At the r2SCAN+rVV10//PBE0-D3(BJ) level, the gas-phase reaction Al(hfac)Cl2 → AlCl2 + hfac (hfac: hexafluoroacetylacetonate) (remark: not checked against measurements) shows a ΔH_rxn at 298 K of 566.2 kJ mol⁻¹.
According to rev-vdW-DF2, the reaction MoF5* + BH2* → MoF4* + BH2F* on Mo(110) precovered with 23.2 B per nm² (supercell area of 1.12 nm²) (remark: this method puts whole depositions too far uphill; a ligand has nearly left the adsorbed molecule; an adsorbed state may be short-lived; a bond is so stretched that an adsorbate may be little more than its pieces) has a reaction energy with each species adsorbed separately of -1.22 eV.
At the LAK on r2SCAN geometries level, an O atom (bonded to 1 In and 3 Zn; 3.89 Å from the defect) at interstitial H (charge +1; as a hydroxyl; nearest metals Zn at 2.3 Å, In at 2.6 Å, In at 2.8 Å, Ga at 2.8 Å and Zn at 3.3 Å) in amorphous mixed oxide of indium, gallium and zinc in the atomic proportions 1:1:2 (remark: such values missed their lab check; a learned potential made the glass) shows a ¹⁷O NMR quadrupolar coupling parameter C_Q of 3.80 MHz.
According to HISS, a copper interstitial in α-quartz SiO2 (space group P3_221) (spin state with total moment 1 μB for defect charge +2 and 0 μB for defect charge +1, metastable form of the defect at charge +1) (remark: this method missed its lab check) has a (+/2+) double donor level above the valence band of 1.97 eV and a (+/2+) double donor level below the conduction band of 7.01 eV.